First-principles data

Formula; Symmetry; System; Functional; Remark; Result
Zr2TiPdTe8; #6; atomically thin sheet, 1-layer; HSE06; doubtful: it includes the strain energy of another functional's geometry; enthalpy of formation -0.80 eV atom⁻¹
(100) Hf5N4 surface; #87; d_slab = 7.1 Å; HSE06; doubtful: it includes the strain energy of another functional's geometry; surface energy γ 2.21 J/m2